With ωB97M-V//ωB97X-D3(BJ), we obtain for the gas-phase dissociative ionization e⁻ + YCl2(NMe2) → YCl(NMe2)⁺ + Cl + 2 e⁻ (remark: not checked against measurements) a thermochemical threshold energy at 0 K of 11.16 eV.
With r2SCAN-D4//ωB97X-D3(BJ), we obtain for the gas-phase dissociative ionization e⁻ + PdF(hfac) → Pd(hfac) + F⁺ + 2 e⁻ (hfac: hexafluoroacetylacetonato) (remark: not checked against measurements) a thermochemical threshold energy at 0 K of 21.05 eV.
Calculations on dissociative ionization of gaseous Cr(CO)₅(PH₃) to Cr(CO)₄(PH₃)⁺ + CO + 2e⁻ by electron impact with PBE0-D3(BJ)//ωB97X-D3(BJ) (remark: not checked against measurements; the double hybrid and the other functionals disagree; a ground state's spin is unsure) yield a thermochemical threshold energy at 0 K of 9.09 eV.
With PBE0-D3(BJ)//ωB97X-D3(BJ), we obtain for the gas-phase ion-pair formation e⁻ + SbH(tBu)2 → SbH(tBu)⁻ + tBu⁺ + e⁻ (remark: not checked against measurements) a thermochemical threshold energy at 0 K of 7.48 eV.
Calculations on the gas-phase dissociative ionization e⁻ + AsMe2(tBu) → AsMe2⁺ + tBu + 2 e⁻ with r2SCAN-D4//ωB97X-D3(BJ) (remark: not checked against measurements) yield a thermochemical threshold energy at 0 K of 10.09 eV.
With CCSD(T)//ωB97X-D3(BJ), we obtain for the gas-phase dissociative ionization e⁻ + Ti(NH2)2(NMe2) → Ti(NH2)2 + NMe2⁺ (rearranged) + 2 e⁻ (remark: not checked against measurements) a thermochemical threshold energy at 0 K of 9.59 eV.
Calculations on the gas-phase dissociative ionization e⁻ + MgCp(iPr) → Mg(iPr)⁺ + Cp + 2 e⁻ with CCSD(T)//ωB97X-D3(BJ) (remark: not checked against measurements) yield a thermochemical threshold energy at 0 K of 9.94 eV.
Calculations on the gas-phase dissociative ionization e⁻ + AsCl2(NiPr2) → AsCl2⁺ + NiPr2 + 2 e⁻ with B2GP-PLYP-D3(BJ)//ωB97X-D3(BJ) (remark: not checked against measurements) yield a thermochemical threshold energy at 0 K of 11.21 eV.
With PBE0-D3(BJ)//ωB97X-D3(BJ), we obtain for the gas-phase dissociative ionization e⁻ + Y(NH2)(NMe2)2 → Y(NH2)(NMe2)⁺ + NMe2 + 2 e⁻ (remark: not checked against measurements) a thermochemical threshold energy at 0 K of 8.71 eV.
Calculations on the gas-phase dissociative ionization e⁻ + Ti(OMe)4(OMe2) → Ti(OMe)4⁺ + Me2O + 2 e⁻ with r2SCAN-D4//ωB97X-D3(BJ) (remark: not checked against measurements) yield a thermochemical threshold energy at 0 K of 8.93 eV.
With B2GP-PLYP-D3(BJ)//ωB97X-D3(BJ), we obtain for the gas-phase ion-pair formation e⁻ + CoCp(CO)(CNMe) → Co(CO)(CNMe)⁺ + Cp⁻ + e⁻ (CNMe: methyl isocyanide) (remark: not checked against measurements) a thermochemical threshold energy at 0 K of 8.35 eV.
Calculations on the gas-phase ion-pair formation e⁻ + WO2Et2 → WO2Et⁻ (rearranged) + C2H5⁺ + e⁻ with CCSD(T)//ωB97X-D3(BJ) (remark: not checked against measurements) yield a thermochemical threshold energy at 0 K of 8.23 eV.
With r2SCAN-D4//ωB97X-D3(BJ), we obtain for the gas-phase ion-pair formation e⁻ + SbH(iPr)2 → SbH(iPr)⁻ + iPr⁺ + e⁻ (remark: not checked against measurements) a thermochemical threshold energy at 0 K of 8.21 eV.
Calculations on the gas-phase dissociative electron attachment e⁻ + BMe2(OtBu) → BMe(OtBu)⁻ + CH3 with CCSD(T)//ωB97X-D3(BJ) (remark: not checked against measurements) yield a thermochemical threshold energy at 0 K of 4.04 eV.
With PBE0-D3(BJ)//ωB97X-D3(BJ), we obtain for the gas-phase dissociative electron attachment e⁻ + Mg(SiMe3)Cl → Mg(SiMe3) + Cl⁻ (remark: not checked against measurements) a thermochemical threshold energy at 0 K of 1.23 eV.
Calculations on the gas-phase dissociative electron attachment e⁻ + SiF3(hmds) → SiF2(hmds)⁻ + F (hmds: bis(trimethylsilyl)amido) with r2SCAN-D4//ωB97X-D3(BJ) (remark: not checked against measurements) yield a thermochemical threshold energy at 0 K of 5.12 eV.
Calculations on the gas-phase dissociative electron attachment e⁻ + MoCl2(NCMe)2 → MoCl(NCMe)2⁻ + Cl (NCMe: acetonitrile) with B2GP-PLYP-D3(BJ)//ωB97X-D3(BJ) (remark: not checked against measurements) yield a thermochemical threshold energy at 0 K of 1.38 eV.
Calculations on the gas-phase dissociative ionization e⁻ + MgCp(iPr) → MgCp⁺ + iPr + 2 e⁻ with ωB97M-V//ωB97X-D3(BJ) (remark: not checked against measurements) yield a thermochemical threshold energy at 0 K of 8.74 eV.
With CCSD(T)//ωB97X-D3(BJ), we obtain for the gas-phase dissociative electron attachment e⁻ + Al(EtCp)Me2 → AlMe2 + EtCp⁻ (remark: not checked against measurements) a thermochemical threshold energy at 0 K of 1.68 eV.
With ωB97M-V//ωB97X-D3(BJ), we obtain for the gas-phase dissociative ionization e⁻ + AlCl2(iPr-amd) → AlCl(iPr-amd)⁺ + Cl + 2 e⁻ (iPr-amd: N,N'-diisopropylacetamidinato) (remark: not checked against measurements) a thermochemical threshold energy at 0 K of 10.74 eV.
Calculations on the electron-induced cleavage of a free NbF₅(PH₃) molecule into neutral NbF₅, the PH₃⁺ fragment ion and 2 outgoing electrons with CCSD(T)//ωB97X-D3(BJ) (remark: not checked against measurements) yield a thermochemical threshold energy at 0 K of 10.33 eV.
Calculations on the gas-phase dissociative electron attachment e⁻ + MoO2(OiPr) → MoO2⁻ + OiPr with CCSD(T)//ωB97X-D3(BJ) (remark: not checked against measurements; some of this molecule's thresholds have a large triples correction) yield a thermochemical threshold energy at 0 K of 2.64 eV.
With CCSD(T)//ωB97X-D3(BJ), we obtain for the gas-phase ion-pair formation e⁻ + Sn(allyl)2 → Sn(allyl)⁺ + allyl⁻ + e⁻ (remark: not checked against measurements) a thermochemical threshold energy at 0 K of 7.81 eV.
Calculations on the gas-phase dissociative ionization e⁻ + NbCl5(PMe3) → NbCl4(PMe3) + Cl⁺ + 2 e⁻ with PBE0-D3(BJ)//ωB97X-D3(BJ) (remark: not checked against measurements) yield a thermochemical threshold energy at 0 K of 15.93 eV.